CoAgAl2 [P4/mmm, tetragonal] (spins alternating (100) planes) was studied in DFT (PBEsol), where its net spin moment equals 0.0 μ_B/atom. Co4Ti4Ge7 [I4/mmm] was studied in DFT (PBE), where its net spin moment equals 0.0 μ_B/atom. Co2SO4F2 [C2/c] was studied in PBE+U, where its net spin moment equals 0.0 μ_B/atom. Within DFT (PBEsol), LiReSbBi [I4/mmm] (remark: doubtful) is found to have a net spin moment of 0.0 μ_B/atom.